polar orthorhombic (Pca21) HfO2 with Ti on 6.25% of the cation sites, clamped to the polar phase's (111) plane at +3% biaxial strain, in its own lowest orientation, one quasi-random Hf30Ti2O64 cell
functional: r²SCAN+rVV10
average Bader charge of Ti: 2.36 e
average Bader charge of Hf: 2.73 e
average Bader charge of O: -1.36 e

monoclinic (P21/c) ZrO2 with Ti on 6.25% of the cation sites, clamped to the polar phase's (001) plane at +3% biaxial strain, in its own lowest orientation, one quasi-random Zr30Ti2O64 cell
functional: r²SCAN+rVV10
average Bader charge of Ti: 2.34 e
average Bader charge of Zr: 2.68 e
average Bader charge of O: -1.33 e